[transition-state theory on ωB97M-V//r²SCAN+rVV10] a-HfO2 with an OH site density of 6.7 sites/nm², reaction C3H9OSi* + H* → C3H10OSi at a full inhibitor layer of hexamethyldisilazane (bound by SiMe3(NHSiMe3) + H* → SiC3H9* + SiC3H11N; 2.5 per nm²), slab cell with a surface area of 1.19 nm² (remark: r2SCAN+rVV10 missed its lab check on layers' densities and losses; one patch of a glass that a learned potential made): log10 of the net rate per site in s⁻¹, ignoring competing reactions (150 °C) = -8.8, log10 of the net rate per site in s⁻¹, ignoring competing reactions (250 °C) = -3.7, log10 of the net rate per site in s⁻¹, ignoring competing reactions (350 °C) = -0.2, log10 of the net rate per site in s⁻¹, ignoring competing reactions (450 °C) = 2.3